First-principles data

Task: estimate the HSE06 result for cubic PtZn6O8 (space group Fm-3m).
Answer: net spin moment 0.00 μ_B/atom

Q: What does HSE06 give for MgSb2O6 (space group P42/mnm)?
A: The net spin moment is 0.00 μ_B/atom.

Q: What does r2SCAN give for triclinic Ag11ScRuO16P3 (space group P1)?
A: The net spin moment is 0.00 μ_B/atom.

Q: What does r²SCANh give for monoclinic Ga2Ge2O7 (space group P21/c)?
A: The net spin moment is 0.00 μ_B/atom.

Q: What does r2SCAN give for trigonal Zr2O (space group P-31m)?
A: The net spin moment is 0.00 μ_B/atom.

Q: What does r2SCAN give for orthorhombic Cu3TaPo3Se (space group Pma2)?
A: The net spin moment is 0.00 μ_B/atom.

Q: What does r2SCAN give for Lu6Hf2WC8 (space group P-31m)?
A: The net spin moment is 0.05 μ_B/atom.

Q: What does HSE06 give for orthorhombic Zn2SrN2 (space group Pnma)?
A: The net spin moment is 0.00 μ_B/atom.

Q: What does r2SCAN give for Ni?
A: The net spin moment is 0.74 μ_B/atom.
In experiments on it, the saturation moment per atom is 0.6 μB (fcc).

Q: What does r2SCAN give for TiAl2 (space group C2/m)?
A: The net spin moment is 0.00 μ_B/atom.

Task: estimate the r2SCAN result for tetragonal Cu2NdSi2 (space group I4/mmm) (remark: 4f moments left out).
Answer: net spin moment 0.00 μ_B/atom

Task: estimate the r2SCAN result for triclinic MoY6LaSi8O28 (space group P1) (remark: the magnetic order is undecided).
Answer: net spin moment 0.07 μ_B/atom

Task: estimate the r2SCAN result for tetragonal SnY7N7 (space group P4/mmm).
Answer: net spin moment 0.00 μ_B/atom

Q: What does r²SCAN+rVV10 give for tetragonal NbScBa3O6Br (space group P4/nmm) (remark: the magnetic order is undecided)?
A: The net spin moment is 0.00 μ_B/atom.

Q: What does r2SCAN give for tetragonal YSrGe (space group I4/mmm)?
A: The net spin moment is 0.00 μ_B/atom.

Q: What does r2SCAN give for tetragonal ordered Rb1.5Li0.5ZnMo2O8 (space group I-42d)?
A: The net spin moment is 0.00 μ_B/atom.

Task: estimate the r²SCAN+U+rVV10 result for rhombohedral Mn3Pb2O8 (space group R-3m).
Answer: net spin moment 0.69 μ_B/atom

Task: estimate the r2SCAN result for KTi6Sb8 (space group P6/mmm).
Answer: net spin moment 0.00 μ_B/atom

Task: estimate the r²SCAN+rVV10 result for tetragonal Zr2As (space group I4/mmm).
Answer: net spin moment 0.00 μ_B/atom

Q: What does r2SCAN give for TaRh6Tl5 (space group Cmmm)?
A: The net spin moment is 0.00 μ_B/atom.

Task: estimate the HSE06 result for GaO (space group Pbca).
Answer: net spin moment 0.00 μ_B/atom

Task: estimate the r2SCAN result for orthorhombic TaHfBC (space group Cmcm).
Answer: net spin moment 0.00 μ_B/atom

Q: What does r2SCAN give for monoclinic Zr24Na11N36 (space group Cm)?
A: The net spin moment is 0.00 μ_B/atom.

Task: estimate the r2SCAN result for tetragonal MnNbSb (space group P4/nmm).
Answer: net spin moment 0.00 μ_B/atom